InGa2AlO6 in R3, R3 order with 23% unlike pairs
functional: r2SCAN
remark: doubtful: it includes the strain energy of another functional's geometry
energy per atom referenced to the R3-ordered phase with 54% unlike pairs: 3.831 meV atom⁻¹